Simulation summary

| Formula | Space group | System | Method | Remark | Result |
|---|---|---|---|---|---|
| SrP2PtO6 | R-3m | - | r²SCAN | - | directionally averaged hole effective mass (harmonic mean) 2.109 mₑ |
| BiMg2KRbSb | Aem2 | - | PBEsol | doubtful | directionally averaged hole effective mass (harmonic mean) 0.450 mₑ |
| Ag6PNbS8 | P-4m2 | - | LDA | - | directionally averaged hole effective mass (harmonic mean) 0.913 mₑ |
| AlGa2P3 | Cm | +1% equibiaxial strain in (010) | PBEsol | - | directionally averaged hole effective mass (harmonic mean) 0.298 mₑ; strain energy per atom 2.137 meV atom⁻¹; avg. in-plane stress (+ = tension) 1.785 GPa |